Simulation summary

compound; system; method; remark; result
1st TS of Al-As scission in AlAs wet etching (etchant HCl, water solvent, cluster model Al(OH)₂(H₂O)-AsH₂); "3 further explicit waters, etchant at 1 mol/L, its parts already together, direct path with no adduct; at this point: H transfer"; ωB97M-V/SMD//B3LYP-D4; -; "Al(central)–As(leaving) Wiberg index 0.69; IAO charge on the central Al atom 1.37 e; IAO charge on the leaving As -0.09 e"
wurtzite ZnO(101̄0) fluorinated to 11.9 F/nm²; "Ti atom (in Cl3Ti; bonded to 3 Cl, and to O and F of the surface) of reacted TiCl4 (split into Cl3Ti (on F, O and Zn) and Cl (on Zn)), coverage 0.75 per nm²"; r²SCAN ΔSCF on r²SCAN+rVV10 geometries; "not checked against measurements; the surface is metastable, as it has a lower form; other products may be lower; less sure, as electrons probably drifted into a level that the hole pulls down; less sure for a transition metal in a compound"; "Ti 2p3/2 binding energy shift relative to Ti bonded to 4 Cl in gas-phase TiCl₄ -0.06 eV; screening contribution to the Ti 2p3/2 binding energy shift with respect to Ti bound to 4 Cl atoms in gaseous TiCl₄ -1.32 eV"